Simulation summary

| formula | space group | functional | ΔHf [eV atom⁻¹] |
|---|---|---|---|
| triclinic C13H15AlN2 | No. 2 | r²SCAN+rVV10 | -0.1 |
| Er3Al5O12 garnet | - | r2SCAN | -3.6 |